Calculated properties

## chalcopyrite GaLiTe2, carriers: holes
a model fitted to full electron-phonon transport (PBEsol, on bands fitted to HSE06's, with spin-orbit coupling) results
optimised power factor S²σ for hole doping (directional mean, model calibrated on full matrix elements): 6.1 μW/(cm K²)

## 4H-I2Pb in No. 186, carriers: holes
a model fitted to full electron-phonon transport (PBEsol, on bands fitted to HSE06's, with spin-orbit coupling) results
optimised power factor S²σ for hole doping (directional mean, model calibrated on full matrix elements): 2.5 μW/(cm K²)

## LiAlTe2 in I-42d, carriers: holes
a model fitted to full electron-phonon transport (PBEsol, on bands fitted to HSE06's, with spin-orbit coupling) results
optimised power factor S²σ for hole doping (directional mean, model calibrated on full matrix elements): 5.5 μW/(cm K²)

## AuCl in No. 67, carriers: holes
a model fitted to full electron-phonon transport (PBEsol, on bands fitted to HSE06's, with spin-orbit coupling) results
optimised power factor S²σ for hole doping (directional mean, model calibrated on full matrix elements): 19 μW/(cm K²)

## zinc-blende BeTe, carriers: holes
a model fitted to full electron-phonon transport (PBEsol, on bands fitted to HSE06's, with spin-orbit coupling) results
optimised power factor S²σ for hole doping (directional mean, model calibrated on full matrix elements): 27 μW/(cm K²)